Calculated properties

We ran r2SCAN+rVV10 on RbPuGe2Cl8 (P-1) and found that its formation energy is -1.65 eV per atom.
When Al$_2$ZnPt$_4$Mg (R$\bar{3}$m, #166) is calculated with DFT (r2SCAN), the formation energy is -0.89 eV per atom.
When Ga$_2$MgTeO$_6$ (C2/c, #15) is calculated with DFT (r2SCAN), the formation energy is -1.95 eV per atom.
We ran DFT (r2SCAN) on ZrMnGe2 (Pbam) and found that its formation energy is -0.55 eV per atom.
We ran DFT (r2SCAN) on Au$_4$Ca$_3$P$_2$ (C2/m, #12) and found that its formation energy is -0.92 eV per atom.
We ran DFT (r2SCAN) on CuMg$_4$Li$_3$ (P4/mmm, #123) and found that its formation energy is -0.05 eV per atom.
When Ca2Rh3IrSb4 (P-4m2) is calculated with DFT (r2SCAN), the formation energy is -0.68 eV per atom.
We ran DFT (r2SCAN) on Ta2Nb3Al (Cmmm) and found that its formation energy is -0.11 eV per atom.
We ran r2SCAN+rVV10 on YCaLiBr$_6$ (P$\bar{3}$1c, #163) and found that its formation energy is -2.09 eV per atom.
We ran r2SCAN+rVV10 on rubidium hexachloroantimonate(V) (RbSbCl$_6$) (C2/c, #15) and found that its formation energy is -1.36 eV per atom.
When VAmSi$_2$O$_7$ (C2, #5) is calculated with r2SCAN+U, the formation energy is -3.03 eV per atom.
We ran DFT (r2SCAN) on Al$_8$Pd$_3$Ca$_3$ (C2/m, #12) and found that its formation energy is -0.59 eV per atom.
We ran DFT (r2SCAN) on In$_3$Pd$_4$La (R$\bar{3}$m, #166) and found that its formation energy is -0.68 eV per atom.
When AlAg$_6$Mg (P4/mmm, #123) is calculated with DFT (r2SCAN), the formation energy is -0.08 eV per atom.
When Ga$_8$Ir$_3$Lu$_3$ (Immm, #71) is calculated with DFT (r2SCAN), the formation energy is -0.69 eV per atom.
We ran r2SCAN+rVV10 on CdErCsTe$_3$ (Cmcm, #63) and found that its formation energy is -1.29 eV per atom.
When Sn$_3$RuCo$_2$Sc$_3$ (P$\bar{6}$2m, #189) is calculated with DFT (r2SCAN), the formation energy is -0.47 eV per atom.
When NaLi3Pa2S6 (C2/m) is calculated with DFT (r2SCAN), the formation energy is -1.69 eV per atom.
We ran r2SCAN+rVV10 on TlNa$_4$Br$_5$ (Immm, #71) and found that its formation energy is -1.60 eV per atom.
When Pd$_2$MgK$_2$O$_6$ (C2/m, #12) is calculated with DFT (r2SCAN), the formation energy is -1.40 eV per atom.
We ran r2SCAN+rVV10 on HoN$_3$O$_9$ (P2$_1$/c, #14) and found that its formation energy is -1.10 eV per atom.
When C$_{30}$H$_{40}$S$_2$ (P$\bar{1}$, #2) is calculated with r2SCAN+rVV10, the formation energy is -0.11 eV per atom.
We ran DFT (r2SCAN) on IrNi$_2$Ge (P4/mmm, #123) and found that its formation energy is -0.18 eV per atom.
We ran DFT (r2SCAN) on InCaSrN (Cmcm, #63) and found that its formation energy is -0.77 eV per atom.
We ran r2SCAN+U on LiAgNpCl6 (P-31c, #163) and found that its formation energy is -1.77 eV per atom.
When Ga$_2$Ag$_4$Y$_3$ (C2/m, #12) is calculated with DFT (r2SCAN), the formation energy is -0.44 eV per atom.
When Pm3MgAlS7 (P63) is calculated with DFT (r2SCAN), the formation energy is -2.06 eV per atom.
We ran DFT (r2SCAN) on URu6P4 (P-6m2) and found that its formation energy is -0.76 eV per atom.
When Pt$_4$PdTa (C2/m, #12) is calculated with DFT (r2SCAN), the formation energy is -0.55 eV per atom.
We ran r2SCAN+rVV10 on Rb2As3 (Fmmm) and found that its formation energy is -0.54 eV per atom.
We ran DFT (r2SCAN) on Al$_3$Cu$_2$PdZr$_3$ (P$\bar{6}$2m, #189) and found that its formation energy is -0.61 eV per atom.
When C$_7$H$_7$Br$_2$N (P2$_1$/c, #14) is calculated with r2SCAN+rVV10, the formation energy is -0.04 eV per atom.